First-principles data

- zincblende MgO: GGA-PBE formation energy -2.6 eV per atom; vs experiment: MgO (periclase, Fm-3m): formation enthalpy = -601.24 kJ/mol (298.15 K)
- Cu₂SbCl (P3m1, trigonal): PET-MAD-S 1.6 (machine-learned potential) (remark: doubtful: it includes the strain energy of another functional's geometry) formation energy -0.1 eV per atom
- AuNiPdSn (P3m1, trigonal): r²SCAN (remark: doubtful: it includes the strain energy of another functional's geometry) formation energy 0.2 eV per atom
- ScAl₃N₄ (Cm, monoclinic): PET-MAD-S 1.6 (machine-learned potential) formation energy -1.6 eV per atom